Computed values

beta-MoGe2, (100) surface, 9.9 Å thick; SCAN+rVV10; electronic density of states near the Fermi level (within about 0.2 eV): 0.567 states/eV per atom
Sr2Mg6Zn3 in P-62m; HSE12s; electronic density of states near the Fermi level (within about 0.4 eV): 0.522 states/eV per atom
Au3Sb2 in R-3m; HSE06 hybrid DFT; electronic density of states near the Fermi level (within about 0.4 eV): 0.384 states/eV per atom
HfScMg in P4/nmm, (100) surface, 11.1 Å thick; HSE06 hybrid DFT; computed bandgap energy: 0.00 eV
Re7U4Si6 in Im-3m, Ga incorporated on the Si sublattice, 1 out of 12; HSEsol; electronic density of states near the Fermi level (within about 0.4 eV): 0.486 states/eV per atom
SrMnGe in P4/nmm, (100) surface, 7.9 Å film; HSE12 (remark: doubtful: it includes the strain energy of another functional's geometry); surface formation energy: 1.28 J/m2
Al5CuTi6 in Cmmm, Mo incorporated on the Ti sublattice (next to 6 Al, 2 Cu and 4 Ti), 1 out of 18; DFT (PBEsol); substitutional energy: 0.26 eV
Y6Si2SbTe3 in P-1, neutral Sb-on-Te antisite (site 1 of 2), 36-atom cell; HSE06 hybrid DFT; electronic density of states near the Fermi level (within about 0.4 eV): 0.156 states/eV per atom
GaPdLa in P-62m, (10-10) surface, 18.6 Å thick; HSE06 hybrid DFT (remark: doubtful: it includes the strain energy of another functional's geometry); surface formation energy: 1.09 J/m2
ordered W0.4Mo0.6S2 in Cm; rVV10; bulk modulus B0: 58 GPa
SnCuSb in F-43m, Ni incorporated on the Cu sublattice, 1 out of 8; DFT (PBEsol) (remark: doubtful); substitutional energy: -0.58 eV
Al4Cu3AgTi4 in Amm2, neutral Al monovacancy (next to 1 Ag, 2 Al, 3 Cu and 6 Ti), 36-atom cell, μi = μi(pure element); r²SCAN+rVV10; E_f: 2.64 eV
AuCsF6 in R-3, (11-20) surface, 4.0 Å thick; DFT (PBEsol); surface formation energy: 0.08 J/m2
Hf3ZrCN2 in R3m, O substituting for N (next to 6 Hf), 1 in 8; HSEsol; electronic density of states near the Fermi level (within about 0.4 eV): 0.378 states/eV per atom
NiCo2O4 in I41/amd, Al substituting for Ni, 1 in 4; vdW-DF; electronic density of states near the Fermi level (within about 0.4 eV): 0.473 states/eV per atom; spin polarisation near the Fermi level: -64.30 %; total spin magnetic moment of the cell: 4.998 Bohr magnetons; max. atomic spin moment ms: 1.295 Bohr magnetons
Ca2CuO3 in Immm, Zr substituting for Cu, 11.1% Zr; r2SCAN meta-GGA; unit-cell parameter a: 3.244 Å; lattice constant b: 3.823 Å; cell length c: 12.25 Å; mean distance between the dopant and its 4 nearest neighbours: 2.003 Å; relative change in volume per atom: 2.194 %
USi3 in Pm-3m, Lu substituting for U, 1 in 8; LDA+SOC; electronic density of states near the Fermi level (within about 0.4 eV): 0.805 states/eV per atom
HfN in P6_3/mmc, Cl incorporated on the N sublattice, 1 out of 16; DFT (PBEsol); electronic density of states near the Fermi level (within about 0.4 eV): 0.256 states/eV per atom
InAlTe3 in Cc, (010) surface, 19.3 Å film; r²SCAN+D3(BJ)-ATM; IP: 5.21 eV
Ga6Au3Sr2 in P-62m; MACE-MPA-0 (machine-learned potential) (remark: without LO-TO splitting); highest phonon wavenumber at q = 0 (without LO–TO splitting): 200 cm^-1
ullmannite-type IrSbSe, (001) surface, 9.3 Å thick; GW (G0W0@r²SCAN); computed lowest direct band-gap energy E_dir: 1.051 eV
ordered LaIn0.5Ga0.5 in Fm-3m, (110) surface, 13.5 Å thick; rev-vdW-DF2; electronic density of states near the Fermi level (within about 0.2 eV): 0.826 states/eV per atom
Pt6CrHf in P4/mmm, neutral Cr monovacancy, 32-atom simulation cell; DFT (PBEsol); electronic density of states near the Fermi level (within about 0.4 eV): 0.859 states/eV per atom; spin polarisation near the Fermi level: 40.06 %; total spin magnetic moment of the cell: 7.249 Bohr magnetons; max. atomic spin moment ms: 2.784 Bohr magnetons
La7LuSi8O28 in P1; DFT (PBEsol) (remark: doubtful); directional harmonic mean hole mass ⟨1/mh*⟩⁻¹: 2.424 mₑ
CuNi3Pt12 in P4/mmm, Ag incorporated on the Pt sublattice (site 3 of 5), x_Ag = 8.33%; DFT (PBEsol); unit-cell parameter a: 3.838 Å; cell length c: 15.33 Å; mean distance between the dopant and its 12 nearest neighbours: 2.727 Å; relative change in volume per atom: 0.594 %
ordered Hf0.125Zr0.875N in P-6m2; HSE12s; electronic density of states near the Fermi level (within about 0.4 eV): 0.210 states/eV per atom
ScCu5Ga6Si in P1, middle pair; r2SCAN meta-GGA (remark: doubtful: the reference from which the result counts may be unsound); pair interaction energy (negative = attractive): -0.056 eV
Zr6N5 in C2/m; vdW-DF-C09; computed bandgap energy: 0.00 eV
CaBa2B2Se3S3 in P1; DFT (PBEsol); formation enthalpy: -1.28 eV per atom
ordered Mg0.25Cd0.25Zn0.5Se0.25S0.75 in Cm; MACE-MPA-0 (machine-learned potential); bulk modulus B0: 56 GPa
Sc6Sb2P in P-62m, neutral Sb monovacancy, 27-atom simulation cell; HSEsol (remark: doubtful: the average over energy may be far from the value at the Fermi level itself, and can even change the other way); electronic density of states near the Fermi level (within about 0.4 eV): 0.722 states/eV per atom
Sn2CdPbTe4 in C2/m, (010) surface, 6.6 Å thick; HSE06 hybrid DFT; computed lowest direct band-gap energy E_dir: 0.480 eV